{"compound": "Ta₂NiPtSi₂", "space_group": "P-4m2, No. 115", "method": "LDA", "remark": "doubtful: it includes the strain energy of another functional's geometry", "mixing energy relative to TaPtSi and TaNiSi in the F-43m structure [meV per atom]": -7.499}